Calculated properties

Formula  Symmetry  System  Theory  Remark  Result
reaction 2 MoOCl4(g) + Si2H6(g) → MoSi2(s) + MoO2Cl2(g) + 3 Cl2(g) + 3 H2(g)  -  -  ωB97M(2) with measured sublimation enthalpies and rev-vdW-DF2's formation energy of the solid  the same calculation in ωB97M-V missed its lab check  enthalpy of reaction at 298 K 3.39 eV
α-cristobalite SiO2(101) with 4.9 F per nm², then modified (O replaced by 2 F: 0.6 per nm²)  -  recoil ejection of SiF2 from the surface, kick along the outward normal to the group SiF2 as a whole, which has 2 Si-O bonds to the surface and whose Si lies 1.00 Å below the highest atom, 1.63 nm² cell at 0 K, one trajectory after a recoil of 17.87 eV  r²SCAN molecular dynamics  -  increase in potential energy at t = 7.52 fs 2.56 eV; increase in potential energy at t = 15.42 fs 5.81 eV; increase in potential energy at t = 26.15 fs 9.27 eV; increase in potential energy at t = 43.38 fs 12.26 eV; increase in potential energy at t = 78.43 fs 14.01 eV
the gas-phase dissociation MoO2H(iPr-amd)⁻ → MoO2(iPr-amd)⁻ + H  -  iPr-amd: N,N'-diisopropylacetamidinato  ωB97M-V//ωB97X-D3(BJ)  not checked against measurements  ΔE of dissociation at 0 K 2.30 eV
Mo(110) with half a monolayer of O adsorbed at three-fold hollows in a (2×1) pattern  -  C atom (bonded to 3 H and C; C-C 1.53 Å; one of 3 alike) of intact adsorbed Hf(NEtMe)4, adsorbate coverage of 0.55 per nm²  r²SCAN ΔSCF on r²SCAN+rVV10 geometries  its lab check passed, but had no case like this; at best metastable, as a reacted form is lower  C 1s core-level binding energy (CLBE, Fermi-level reference, aligned to one measured peak) 284.58 eV
amorphous In3GaZn2O8 capped with amorphous Al2O3  -  O atom (bonded to 2 Al at 1.72 to 1.83 Å and 1 Zn at 1.92 Å; 0.6 Å into the amorphous Al2O3 from the interface) in a stack  r²SCAN ΔSCF on HSE06 geometries  atoms' shifts narrowly missed their lab check; one small model of the interface  core-level shift (CLS) of O 1s from its mean binding energy at interior sites of the amorphous Al2O3 -0.51 eV
InGaZnO4  No. 10  zinc on the gallium site complexed with a tungsten dopant on an indium site, Ga and Zn ordered in rows, charge +1, spin 1/2, on the In site with 6 O at a mean 2.19 Å, about C1 symmetry, nucleus: Zn with 5 O at 1.96 to 2.25 Å, part of the defect, 3.68 Å from the atom with the most spin  DD-PBE0 on HSE06 geometries  the isotropic part lacks core polarization  isotropic part of the zinc-67 hyperfine coupling 1.18 MHz; ⁶⁷Zn anisotropic hyperfine constant b (A∥ = a + 2b) 0.07 MHz
baddeleyite (ZrO2)  -  vacant oxygen site complexed with a niobium dopant on a zirconium site, charge +2, spin 1/2, on the O site with 3 Zr at a mean 2.09 Å, about C1 symmetry, nucleus: Zr with 6 O at 2.04 to 2.24 Å, 3.57 Å from the atom with the most spin  PBEsol on HSE06 geometries  not checked against measurements  quadrupole interaction constant eQV_zz/h for zirconium-91 -45.9 MHz
gaseous ZnMe2(NCMe)  -  name: (acetonitrile)dimethylzinc  G0W0@ωB97X-D3(BJ)//ωB97X-D3(BJ)  not checked against measurements  binding energy of the occupied level numbered 8 from the HOMO, degenerate sets counted once 15.5 eV; binding energy of the occupied level numbered 9 from the HOMO, degenerate sets counted once 15.6 eV; binding energy of the occupied level numbered 10 from the HOMO, degenerate sets counted once 15.7 eV; binding energy of the occupied level numbered 11 from the HOMO, degenerate sets counted once 16.7 eV; binding energy of the occupied level numbered 12 from the HOMO, degenerate sets counted once 18.1 eV; binding energy of the occupied level numbered 13 from the HOMO, degenerate sets counted once 20.7 eV
amorphous InGaZnO_x (In/Ga/Zn molar ratio 4/1/1)  -  In atom (with a share of the trapped electrons; neighbours O at 2.18, 2.22, 2.24 and 2.45 Å; nearest metal Ga at 2.68 Å; 1.72 Å from the defect) at an O vacancy holding one H (charge -1; as H on metal; the missing O was bonded to 1 In and 2 Ga; nearest metals Ga at 1.6 Å, In at 1.7 Å, Ga at 2.1 Å, In at 3.5 Å and In at 3.6 Å)  r2SCAN  not checked against measurements; a learned potential made the glass; it may ionize in a larger cell; metals trap two of the electrons, and in HSE06 such forms are almost never as stable as charge +1; without the cell's charged background, about 0.2 eV higher per unit of positive charge; with the core hole its sign may differ  ΔE_B(In 1s, initial state) with respect to the pristine-film In average 0.18 eV; In 1s BE shift (initial state only, same atom, defective minus pristine) -0.01 eV
clean GaAs(110)  -  etch step *GaF2 + HF(g) → *GaF2-F + H (on 1 As), where F is shared with Ga (HF splitting its H-F bond; once the site has reacted with 2 HF), cell area 1.35 nm²  transition-state theory on RPBE//r²SCAN+rVV10  not checked against measurements; a barrierless path may exist; the molecule first splits at other atoms  log₁₀ k at 25 °C from an intermediate, k in s⁻¹ 2.5; log₁₀ k at 250 °C from an intermediate, k in s⁻¹ 6.7; log₁₀ k at 600 °C from an intermediate, k in s⁻¹ 8.9
amorphous InGaZnO_x (In/Ga/Zn molar ratio 4/2/3)  -  O atom (bonded to 4 In; 2.92 Å from the defect) at an O vacancy (charge 0; the missing O was bonded to 2 In and 1 Zn; nearest metals In at 1.8 Å, Zn at 2.0 Å, In at 2.1 Å, In at 3.5 Å and Ga at 3.5 Å)  LAK on r²SCAN geometries  such values missed their lab check; a learned potential made the glass  ¹⁷O QCC (C_Q) 1.82 MHz
pristine aluminum (111) substrate  -  N atom (bonded to 2 C and Si, and to Al of the surface) of intact adsorbed SiH3(NMe2), adsorbate coverage of 0.91 per nm²  RPBE ΔSCF on r²SCAN+rVV10 geometries  not checked against measurements  core-level N 1s binding-energy shift (relative to N bonded to 2 C and Si in gaseous SiH3(NMe2), after adding the adsorbate-free surface's work function) -0.16 eV
product complex of the gas-phase ligand exchange Ir(acac)(cod) + AlCl3 → Ir(cod)Cl + Al(acac)Cl2  -  singlet; acac: acetylacetonate, cod: 1,5-cyclooctadiene  ωB97X-D3(BJ)  -  Al–O distance (bond formed in the reaction) 1.85 Å; Mayer bond order for the aluminum–oxygen bond established in the course of the reaction 1.47
clean β-Si3N4 (0001) surface after reconstruction  -  one impact of a neutral 5 eV H atom, θ = 0°, aim point 0.1 Å from the topmost Si, impact parameter 0.10 Å to an Si 0.6 Å below the top and 1.66 Å to an N at the top, T = 0 K, depth positive below the host's top atom, negative above  r²SCAN molecular dynamics  one trajectory, not a mean  distance from the projectile to the nearest atom at 12.2 fs 2.21 Å; distance from the projectile to the nearest atom at 14.3 fs 2.87 Å
5-ML MoSe2 with AbA/BcB/AbA/CaC/AbA interlayer registry  -  bottom-up stacking notation, uppercase anions  r²SCAN+rVV10  not checked against measurements  interlayer E_bind (per interface) 21.73 meV/Å²
HfSiO4  I41/amd  Ta on Si's site  HSE06  a further charge may be stable; this method missed its lab check  most positive stable charge state 1 e
Hf0.5Zr0.5O2 with the monoclinic P21/c structure, Y acceptors on 12.5% of the cation sublattice, O-site vacancies (3.12%) providing charge compensation  -  epitaxially strained to the (001) plane of the polar phase at -2% biaxial strain, in its own lowest-energy orientation, single Hf14Zr14Y4O62 SQS  HSE06 on r²SCAN+rVV10 geometries  not checked against measurements  shift of the highest occupied level from its position in the polar Pca2_1 film, using anion alignment -0.11 eV; conduction-band-minimum shift from the polar Pca21 film's value, anion-aligned -0.28 eV
cubic Y2O3  Ia-3  interstitial H next to interstitial H, charge -1, spin 1/2, about C3 symmetry, nucleus: Y with 6 O at 2.26 to 2.32 Å and 1 H at 2.46 Å, 2.46 Å from the atom with the most spin, mean of 3 alike  PBEsol on HSE06 geometries  this charge is never the stable one  net spin within the atom's Voronoi cell -0.001 electrons
CH3CCH* → CH3CC* + H* on Al/Cu-terminated θ-CuAl2(101)  -  -  RPBE//rev-vdW-DF2  -  E_TS − E_IS, with the adsorbed reactant as initial state 1.78 eV; TS energy vs. gas-phase reactant 0.57 eV
Ru  P63/mmc  free-standing 0.68 nm thick (11-20) film, 5 atomic layers, with 5 F atoms/nm² adsorbed in an ordered layer on the top face  RPBE on rescaled r²SCAN geometries  functionals differ widely on its moments  density of states at the Fermi energy per conductor atom 1.34 states/(eV atom)
RhSi  No. 62  vacancy-mediated migration of germanium, substitutional on the Si site, paired with a Si vacancy, b < a < c setting  r2SCAN  -  Bader charge on Ge in the most stable configuration 0.39 e; μ(Ge) in the lowest-energy state 0 μB; defect relaxation volume in the ground state -1.5 Å^3; minimum Ge-Rh distance in the ground state 2.45 Å; minimum Ge-Si distance in the ground state 2.64 Å
periclase (MgO)  -  interstitial hydrogen complexed with a titanium dopant on a magnesium site, charge -1, spin 1, about C3v symmetry, nucleus: Ti with 1 H at 1.69 Å and 6 O at 2.23 to 2.25 Å, part of the defect and with the most spin  HSE06  not checked against measurements  ⁴⁷Ti quadrupolar coupling constant -7.01 MHz; η 0.00
gaseous AgMe  -  name: methylsilver  binary-encounter-Bethe (BEB) theory on G0W0 levels//ωB97X-D3(BJ)  not checked against measurements  total electron-impact ionization cross section at 70 eV 9.67 Å²; total electron-impact ionization cross section at 100 eV 9.51 Å²; total electron-impact ionization cross section at 200 eV 7.80 Å²; total electron-impact ionization cross section at 500 eV 4.75 Å²; total electron-impact ionization cross section at 1000 eV 2.93 Å²
decomposition of adsorbed HCOOH to adsorbed HCO and adsorbed OH on Rh(211) with 5.6 preadsorbed Cl atoms per nm²  -  supercell area of 1.07 nm²  harmonic transition-state theory on r²SCAN+rVV10//rev-vdW-DF2  the same calculation in rev-vdW-DF2 missed its lab check on clean surfaces' barriers; the barrier may be too high, as the path starts above the reactants' lowest state; the layer rearranges into a higher form than its reference, and a lower one may exist; the slab's lower magnetic state isn't used  log10 of the rate constant of the forward reaction in s⁻¹ at 200 °C 3.0; log10 of the rate constant of the forward reaction in s⁻¹ at 300 °C 4.6; log10 of the rate constant of the forward reaction in s⁻¹ at 400 °C 5.7; log10 k_b (s⁻¹ per site, unit coverages) at 300 °C 7.2; log10 of the reactive sticking coefficient at 300 °C, neglecting site blocking by the layer -5.7